- Si0.5Ge0.5(100)-(2×1):H with one H per dimer atom, O atom (in O2; bonded to O, and to Ge of the surface) of reacted O3 (split into O (on Si) and O2 (on Ge and Si)), adsorption density 0.82 nm⁻²: r2SCAN ΔSCF on r2SCAN+rVV10 geometries (remark: one random arrangement of the alloy; other products may be lower; less sure, as electrons probably drifted into a level that the hole pulls down) core-level O 1s binding energy (from the vacuum level of the adsorbate-free surface, calibrated to one measured line) 536.66 eV